When the gas-phase dissociative ionization e⁻ + InMeBr → InMe⁺ + Br + 2 e⁻ is calculated with PBE0-D3(BJ)//ωB97X-D3(BJ) (remark: not checked against measurements), the reaction threshold energy from thermochemistry at 0 K is 9.65 eV.
We ran PBE0-D3(BJ)//ωB97X-D3(BJ) on electron-impact cracking of Ni(CO)₄ gas to Ni(CO)₃⁺ + CO + 2e⁻ (remark: not checked against measurements; the double hybrid and the other functionals disagree) and found that its reaction threshold energy from thermochemistry at 0 K is 8.99 eV.
When the gas-phase dissociative electron attachment e⁻ + Ti(OEt)2 → Ti(OEt) + OEt⁻ is calculated with r2SCAN-D4//ωB97X-D3(BJ) (remark: not checked against measurements; a ground state's spin is unsure), the reaction threshold energy from thermochemistry at 0 K is 3.31 eV.
We ran B2GP-PLYP-D3(BJ)//ωB97X-D3(BJ) on the gas-phase dissociative ionization e⁻ + Al(iBu) → Al + iBu⁺ (rearranged) + 2 e⁻ (remark: not checked against measurements) and found that its reaction threshold energy from thermochemistry at 0 K is 9.22 eV.
When the gas-phase dissociative ionization e⁻ + InMe2(OPh) → InMe2⁺ + OPh + 2 e⁻ is calculated with r2SCAN-D4//ωB97X-D3(BJ) (remark: not checked against measurements), the reaction threshold energy from thermochemistry at 0 K is 8.61 eV.
When the gas-phase dissociative ionization e⁻ + BMe(OMe) → B(OMe) + CH3⁺ + 2 e⁻ is calculated with B2GP-PLYP-D3(BJ)//ωB97X-D3(BJ) (remark: not checked against measurements), the reaction threshold energy from thermochemistry at 0 K is 12.17 eV.
We ran PBE0-D3(BJ)//ωB97X-D3(BJ) on the gas-phase dissociative ionization e⁻ + GaHF → GaF⁺ + H + 2 e⁻ (remark: not checked against measurements) and found that its reaction threshold energy from thermochemistry at 0 K is 11.34 eV.
We ran r2SCAN-D4//ωB97X-D3(BJ) on the electron-induced cleavage of a free ZrF₄(C₂H₄) molecule into neutral ZrF₄, the C₂H₄⁺ fragment ion and 2 outgoing electrons (remark: not checked against measurements) and found that its reaction threshold energy from thermochemistry at 0 K is 10.50 eV.
We ran PBE0-D3(BJ)//ωB97X-D3(BJ) on the gas-phase dissociative ionization e⁻ + GaMe(NMe2)2 → GaMe(NMe2) + NMe2⁺ + 2 e⁻ (remark: not checked against measurements; a ground state's spin is unsure; the ion is taken intact, though it has a lower isomer) and found that its reaction threshold energy from thermochemistry at 0 K is 11.72 eV.
When the gas-phase ion-pair formation e⁻ + GaCl(OH) → GaCl⁺ + OH⁻ + e⁻ is calculated with PBE0-D3(BJ)//ωB97X-D3(BJ) (remark: not checked against measurements), the reaction threshold energy from thermochemistry at 0 K is 10.28 eV.
We ran CCSD(T)//ωB97X-D3(BJ) on dissociative ionization of gaseous CuH by electron impact to give Cu + H⁺ + 2 e⁻ (remark: not checked against measurements) and found that its reaction threshold energy from thermochemistry at 0 K is 16.34 eV.
When the gas-phase dissociative ionization e⁻ + SiMe(OEt) → SiMe⁺ + OEt + 2 e⁻ is calculated with ωB97M-V//ωB97X-D3(BJ) (remark: not checked against measurements; a structure keeps a stray imaginary mode), the reaction threshold energy from thermochemistry at 0 K is 11.50 eV.
When the gas-phase dissociative ionization e⁻ + ZnMe(O2CH) → Zn(O2CH) + CH3⁺ + 2 e⁻ is calculated with CCSD(T)//ωB97X-D3(BJ) (remark: not checked against measurements), the reaction threshold energy from thermochemistry at 0 K is 13.03 eV.
When the gas-phase electron-impact dissociative ionization TiI₃ + e⁻ → I⁺ + TiI₂ + 2e⁻ is calculated with r2SCAN-D4//ωB97X-D3(BJ) (remark: not checked against measurements; includes a large, rough spin-orbit shift), the reaction threshold energy from thermochemistry at 0 K is 13.49 eV.
We ran B2GP-PLYP-D3(BJ)//ωB97X-D3(BJ) on electron-impact cracking of TiCl₃(O₂CH) gas to TiCl₃⁺ + O₂CH + 2e⁻ (remark: not checked against measurements) and found that its reaction threshold energy from thermochemistry at 0 K is 13.06 eV.
We ran CCSD(T)//ωB97X-D3(BJ) on dissociative electron capture by gaseous HNiPr₂ to form the CH₃CHNHCH(CH₃)₂⁻ anion and neutral CH₃ (parent molecule: diisopropylamine) (remark: not checked against measurements) and found that its reaction threshold energy from thermochemistry at 0 K is 3.76 eV.
We ran ωB97M-V//ωB97X-D3(BJ) on the gas-phase dissociative ionization e⁻ + CH2NMe2 → MeN=CH2⁺ + CH3 + 2 e⁻ (parent molecule: dimethylaminomethyl radical) (remark: not checked against measurements) and found that its reaction threshold energy from thermochemistry at 0 K is 9.86 eV.
When the gas-phase dissociative electron attachment e⁻ + FeCl(CO)3 → Fe(CO)3 + Cl⁻ is calculated with B2GP-PLYP-D3(BJ)//ωB97X-D3(BJ) (remark: not checked against measurements; a ground state's spin is unsure; spin-contaminated), the reaction threshold energy from thermochemistry at 0 K is 0.04 eV.
When the gas-phase reaction e + ZnF → Zn⁺ + F + 2e is calculated with PBE0-D3(BJ)//ωB97X-D3(BJ) (remark: not checked against measurements), the reaction threshold energy from thermochemistry at 0 K is 12.19 eV.
We ran CCSD(T)//ωB97X-D3(BJ) on the gas-phase dissociative ionization e⁻ + InMe2(iPr) → InMe(iPr)⁺ + CH3 + 2 e⁻ (remark: not checked against measurements) and found that its reaction threshold energy from thermochemistry at 0 K is 8.39 eV.
We ran PBE0-D3(BJ)//ωB97X-D3(BJ) on the gas-phase dissociative electron attachment e⁻ + GaMe(tBu) → GaMe + tBu⁻ (remark: not checked against measurements) and found that its reaction threshold energy from thermochemistry at 0 K is 1.17 eV.
We ran r2SCAN-D4//ωB97X-D3(BJ) on the electron-induced dipolar dissociation of gaseous WCl₄(OH) into Cl⁻ and WCl₃(OH)⁺ (remark: not checked against measurements) and found that its reaction threshold energy from thermochemistry at 0 K is 7.28 eV.
We ran r2SCAN-D4//ωB97X-D3(BJ) on the gas-phase dissociative electron attachment e⁻ + BMe(NH2)2 → BMe(NH2)⁻ + NH2 (remark: not checked against measurements) and found that its reaction threshold energy from thermochemistry at 0 K is 5.29 eV.
We ran B2GP-PLYP-D3(BJ)//ωB97X-D3(BJ) on the gas-phase electron-impact dissociative ionization WOBr₂ + e⁻ → O⁺ + WBr₂ + 2e⁻ (remark: not checked against measurements; a ground state's spin is unsure) and found that its reaction threshold energy from thermochemistry at 0 K is 21.56 eV.